Computed values

At the r²SCAN level, Ni₃Cu₄(100) (space group C2/m) (thickness t = 5.4 Å) shows an E_surf of 2.20 J/m². At the WC level, TiVC(110) (space group I-42d) (thickness t = 7.3 Å) (remark: doubtful: it includes the strain energy of another functional's geometry) shows an E_surf of 3.37 J/m². According to r²SCAN, Mg₃AuAg₂(101) (space group P4/mmm) (thickness t = 9.3 Å) has an E_surf of 1.12 J/m². According to r²SCAN, HfNi₂Cu(100) (space group I4/mmm) (thickness t = 3.8 Å) has an E_surf of 2.26 J/m².